First-principles data

compound & space group & theory & remark & highest optical phonon frequency at Γ [1/cm] \\
\hline
BaMgPd₂Cd₂ & P3̄m1 & PET-OMAD-S (machine-learned potential) & without LO-TO splitting & 196 \\